MACE-MPA-0 (machine-learned potential) predicts that the Mo_Fe defect in CaFe6Ge6 [P6/mmm] (1/18 substitution) has a substitution energy of 0.58 eV.
r²SCAN gives the Zn_Cu defect in Ti2CoCu [Fm-3m] (1/8 substitution) a density of states within about 0.4 eV of the Fermi level of 1.087 states/eV per atom.
r²SCAN+D3(BJ) gives Au substituting for Sn in Sr3Sn2O7 [Cmcm] (1 in 4) (remark: doubtful: the cell's symmetry or starting geometry may have kept it from a lower structure) a substitution energy of 6.68 eV.
GGA-PBEsol predicts that a neutral Ag vacancy in AgGaBr2I2 [P1] (30-atom cell) has a calculated widest gap near the Fermi level of 2.524 eV and a calculated gap between filled and empty levels of 0.000 eV.
HSE gives the (010) surface of Nb5Al [Cmmm] (6.8 Å film) a work function of 4.87 eV.
GGA-PBEsol gives the V_Si× defect (site 8 of 15) in SnSi15 [P3m1] (supercell size: 64 atoms) a density of states within about 0.4 eV of the Fermi level of 0.121 states/eV per atom.
DD-RSH-CAM gives K2NaInAs2 [C2/c] a calculated widest gap near the Fermi level of 1.584 eV and a calculated gap between filled and empty levels of 1.584 eV.
GGA-PBEsol gives a slab model of the (010) surface of TiRh2 (thickness ≈ 12 Å, Hf substituted for the outermost Ti) a density of states within about 0.2 eV of the Fermi level of 0.793 states/eV per atom.
r²SCAN+rVV10 gives the Sc2Ti2Sn2N (001) surface [I4/mmm] (film 22.1 angstroms in thickness) a calculated band gap of 0.00 eV.
SCAN0 predicts that Sb substituting for Ti in TiGeO4 [P2/c] (1 in 4) has a calculated widest gap near the Fermi level of 4.319 eV and a calculated gap between filled and empty levels of 0.000 eV.
HSE predicts that the PbMn2O6 (11-20) surface [P-31m] (film 9.8 angstroms in thickness) (remark: not the ground state; doubtful: it includes the strain energy of another functional's geometry) has a surface energy of 1.90 J/m2.
GGA-PBEsol gives the Rh_Y× defect (next to 3 Mg, 12 Rh and 1 Y) in MgY3Rh8 [Cm] (36 atoms per supercell, pure elements as reference) a formation energy of 3.26 eV.
r²SCAN predicts that the BaMgIn3 (100) surface [I-4m2] (film 9.5 angstroms in thickness) has a mean distance to the nearest neighbour of 3.076 Å, a distance between the film's outermost nuclei of 7.872 Å and a shortest distance between two atoms of 2.884 Å.
HISS predicts that the (001) surface of CsGaSe2 [C2/c] (11.3 Å film) has an ionization energy of 5.98 eV.
TASK gives the Ca5MgS6 (010) surface [C2/m] (film 11.8 angstroms in thickness) an ionization energy of 4.45 eV.
HSE gives W2Ni5Pt [C2] (middle pair) (remark: doubtful: it includes the strain energy of another functional's geometry) an interaction energy of the pair (negative for attraction) of 0.191 eV.
r²SCAN predicts that the V_Te× defect (site 4 of 5) in CdHg3ZnTe5 [Cm] (30 atoms per supercell, pure elements as reference) has a formation energy of 2.69 eV.
GGA-PBEsol predicts that HfFeIr2Ni2Ga2 [P-4m2] has a calculated band gap of 0.00 eV.
rev-vdW-DF2 gives the Nb_Hf defect (next to 3 S and 3 Se) in Hf2SSe3 [P3m1] (1/8 substitution) a calculated gap between filled and empty levels of 0.000 eV.
MACE-MPA-0 (machine-learned potential) gives BaAg2SnTeS2Se [P1] a bulk modulus of 25 GPa.
GGA-PBEsol gives Mg2PtSn [P4/mmm] a lowest optical phonon at the zone centre (negative if imaginary) of 53.88 cm⁻¹.
r²SCAN predicts that the Ca2Nb2O7 (110) surface [C2/m] (film 16.4 angstroms in thickness) has an ionization energy of 6.93 eV.
GGA-PBEsol predicts that a neutral Cd vacancy (site 3 of 3) in Cd3B2O6 [P-1] (44-atom cell) (remark: doubtful: the cell isn't fully relaxed) has a net spin moment of the cell of 1.082 μB and a largest spin moment on one atom of 0.179 μB.
MS-B86bl gives the K_Sr defect in SrPt3P [C2/m] (1/6 substitution) (remark: doubtful: it includes the strain energy of another functional's geometry) a substitution energy of 2.47 eV.
r²SCAN+rVV10 predicts that Cs2Cd2SPo2 [C2/m] (remark: doubtful: it includes the strain energy of another functional's geometry) has a formation energy of -0.91 eV/atom.
r²SCAN predicts that the AuAg (10-10) surface [P-3m1] (film 9.9 angstroms in thickness) has a density of states within about 0.2 eV of the Fermi level of 0.270 states/eV per atom.
MS-B86bl gives the (11-20) surface of ZrTiNb2N4 [P3m1] (6.0 Å film) (remark: doubtful: it includes the strain energy of another functional's geometry) a surface energy of 2.40 J/m2.
HSE predicts that the V_Ga× defect in Pb3Ga3Ge2SbO14 [P321] (supercell size: 46 atoms) has a mean outward shift of the defect site's first shell of neighbours of 0.280 Å and a largest shift of a host atom of 1.156 Å.
r²SCAN gives a neutral Pb vacancy (site 1 of 5) in Pb5Sn2Se6Te [P1] (28-atom cell, from the pure elements) (remark: doubtful: it includes the strain energy of another functional's geometry) a formation energy of 1.31 eV.
DFT-LDA predicts that the Al_Si defect (site 4 of 5) in SnSi9 [Cm] (1/45 substitution) (remark: doubtful: it includes the strain energy of another functional's geometry) has a substitution energy of 0.59 eV.
DFT-LDA predicts that the Ag2Cu7 (001) surface [I4/mmm] (film 15.2 angstroms in thickness) has a density of states within about 0.2 eV of the Fermi level of 0.310 states/eV per atom.
rVV10 predicts that As substituting for Te (site 6 of 7) in Mo3VSeTe7 [P3m1] (1 in 21) (remark: doubtful: the moment doesn't fit the electron count, so bands are partly filled on this k-mesh) has a net spin moment of the cell of 2.867 μB and a largest spin moment on one atom of 0.874 μB.